HSE06+D3(BJ) run on In3Se2S [P3m1] finished: calculated lowest direct bandgap = 1.257 eV, hole conductivity effective mass (directional harmonic mean) = 0.264 m0
PBEsol run on Ge2As2Te5 [P-3m1], +1.5% uniaxial strain along [0001], other dimensions held finished: calculated lowest direct bandgap = 0.401 eV
B3PW91 run on Cu4I3Cl [P-43m] (remark: doubtful: differences from other cells or methods may come from unequal k-meshes, smearings or other settings) finished: calculated lowest direct bandgap = 2.578 eV
PBEsol run on Ba2TlPCl2 [P-6m2], -0.75% uniaxial strain along [1-100] finished: calculated lowest direct bandgap = 0.595 eV